Calculated properties

non-crystalline InGaZnO4, Ga atom (bonded to 4 O; 3.05 Å from the defect) at an O vacancy (charge 0; the missing O was bonded to 1 In, 1 Ga and 1 Zn; nearest metals Zn at 1.7 Å, Ga at 1.7 Å, In at 2.5 Å, Ga at 2.6 Å and In at 2.9 Å); r²SCAN (remark: such values missed their lab check; a learned potential made the glass; includes a lasting rearrangement of the glass); ⁷¹Ga C_Q: 24.0 MHz; ηQ: 0.47